DFT results

film of Ag2O3(010) on NiBr2(0001) by r2SCAN+rVV10 → ideal work of separation (W_sep) 0.16 J/m^2, minimum distance across the interface d_min 2.93 Å, interface dipole (ID) 0.73 eV
Pt on GaP(110) by DFT (r2SCAN) → interfacial energy -0.85 J/m^2